| crystal | method | remark | result |
|---|---|---|---|
| tetragonal ZnSnAs2(110) on an orthorhombic Sr2Ta2O7(010) substrate | r2SCAN+rVV10 | - | work of separation 0.68 J/m²; shortest distance across 2.23 Å; interface dipole 1.24 eV |
| cubic InSb(111)A/rhombohedral ZnTiO3(0001) heterojunction | r2SCAN+rVV10 with HSE06 band edges | - | valence offset (film less substrate) 3.62 eV; conduction offset (film less substrate) -1.05 eV |
| YGa/Ge(111) Schottky contact | r²SCAN | - | interface energy 0.12 J/m² |
| MnW–a-ZrO2 interface | r²SCAN | a learned potential made the glass; this method failed a lab check: effective work function on HfO₂ | effective work function 4.059 eV |